## Sc₄RhCo₂Hg (R-3m)
hybrid DFT (HSE06) results
D(E) averaged from about 0.2 eV below to about 0.2 eV above EF: 0.354 states/eV per atom
electron spin polarization in an energy window around EF: 17.66 %
largest local magnetic moment (spin contribution): 1.886 μ_B

## Ba₂PdNiSb₂ (P-6m2)
HSE12 results
D(E) averaged from about 0.2 eV below to about 0.2 eV above EF: 0.309 states/eV per atom
electron spin polarization in an energy window around EF: -53.79 %
largest local magnetic moment (spin contribution): 1.006 μ_B

## Mn₃Pd (Imm2)
DFT (PBEsol) results
D(E) averaged from about 0.2 eV below to about 0.2 eV above EF: 1.355 states/eV per atom
Fermi-surface average of vF: 2.521 10⁵ m/s

## Al₅N₂P₂As (I-4m2)
DFT (r2SCAN) results
D(E) averaged from about 0.2 eV below to about 0.2 eV above EF: 0.038 states/eV per atom

## TiNb₄C₄ (I4/m)
TPSS results
D(E) averaged from about 0.2 eV below to about 0.2 eV above EF: 0.470 states/eV per atom

## Ti₂FeCu (P4/mmm)
AM05 results
D(E) averaged from about 0.2 eV below to about 0.2 eV above EF: 0.952 states/eV per atom
Fermi-surface average of vF: 2.457 10⁵ m/s

## TiPtSe₂Te₂ (P3m1), uniaxially strained by -1.5% along [1-100]
r2SCAN+D3(BJ) results
D(E) averaged from about 0.2 eV below to about 0.2 eV above EF: 0.269 states/eV per atom
total energy per atom referenced to zero strain: 1.600 meV/atom
tension-positive uniaxial stress: -1.391 GPa

## Ta₂Nb₅ (I4/mmm), (001) in-plane biaxial strain of -1%
DFT (PBEsol) results
D(E) averaged from about 0.2 eV below to about 0.2 eV above EF: 1.431 states/eV per atom
total energy per atom referenced to zero strain: 3.081 meV/atom
⟨σ∥⟩ (tension positive): -2.559 GPa

## CuAl2-type Ta₂Ni
SOGGA results
D(E) averaged from about 0.2 eV below to about 0.2 eV above EF: 0.970 states/eV per atom

## Sc₂HfIn (P4/mmm)
DFT (PBEsol) results
D(E) averaged from about 0.2 eV below to about 0.2 eV above EF: 0.946 states/eV per atom
Fermi-surface average of vF: 3.151 10⁵ m/s
G_VRH: 47.07 GPa
aggregate Young's modulus Y (VRH): 118.2 GPa
second-order elastic constant C11: 141.8 GPa
second-order elastic constant C12: 29.95 GPa

## Cd2Sn2STe3 (P4mm), on the lattice of Pb2Sn2STe3
LAK results
D(E) averaged from about 0.2 eV below to about 0.2 eV above EF: 0.203 states/eV per atom

## MgHf₂Ni₄Al (P-3m1)
hybrid DFT (HSE06) results
D(E) averaged from about 0.2 eV below to about 0.2 eV above EF: 0.427 states/eV per atom

## SrNiCoSn₂ (P4/nmm), (001) in-plane biaxial strain of -1%
DFT (r2SCAN) results
D(E) averaged from about 0.2 eV below to about 0.2 eV above EF: 0.859 states/eV per atom
total energy per atom referenced to zero strain: 1.265 meV/atom
⟨σ∥⟩ (tension positive): -0.885 GPa

## Ce2SeH4 (R-3m)
PBEsol+SOC results
D(E) averaged from about 0.2 eV below to about 0.2 eV above EF: 1.933 states/eV per atom
largest local magnetic moment (spin contribution): 0.830 μ_B
max. abs. orbital moment on a single atom: 0.677 μ_B

## La₂Pd₂Tl (P4/mbm), under an applied pressure of 3 GPa
DFT (r2SCAN) results
remark: doubtful
D(E) averaged from about 0.2 eV below to about 0.2 eV above EF: 0.499 states/eV per atom

## Mo₃Ir₄Co (Cmm2)
WC results
D(E) averaged from about 0.2 eV below to about 0.2 eV above EF: 1.041 states/eV per atom